[r2SCAN+rVV10] (0001)-oriented wurtzite Al0.67Sc0.33N between shorted (110)-oriented molybdenum electrodes, 8 cation planes thick, ordered alloy with zigzag chains of the rarer cation, bcc Mo strained to fit the film, abrupt single-domain model, with Ru in place of the metal of the electrode's first plane at its top interface, polarized away from the top interface, at the interface that the polarization points toward (remark: not checked against measurements; an electrode reconstructed): areal density of contacts from the film's Sc to the electrode's Mo = 15.7 per nm², shortest length of contacts from the film's Sc to the electrode's Mo = 2.78 Å, mean length of contacts from the film's Sc to the electrode's Mo = 3.44 Å